Task: estimate the r2SCAN meta-GGA result for a neutral O vacancy in CaCl2-type platinum dioxide (24-site supercell).
Answer: mean outward NN displacement Δr around the defect -0.080 Å and displacement d_max of the most displaced host atom 0.085 Å

Task: estimate the r2SCAN+D3(BJ) result for GaTeSiAs [P3m1].
Answer: calculated smallest valence-to-conduction band gap at the same k-point 0.484 eV

Task: estimate the vdW-DF2 result for orthorhombic VCr2Pt8 [Immm] (remark: doubtful: it includes the strain energy of another functional's geometry).
Answer: formation energy per atom -0.14 eV atom⁻¹

Task: estimate the DFT (PBEsol) result for a Cu dopant on a Pd site (6-fold site) in orthorhombic MgPd3O6 [Cmmm] (1/12 substitution) (remark: doubtful: the moment doesn't fit the electron count, so bands are partly filled on this k-mesh).
Answer: net spin magnetic moment per cell 1.257 μB and largest atomic spin magnetic moment 0.611 μB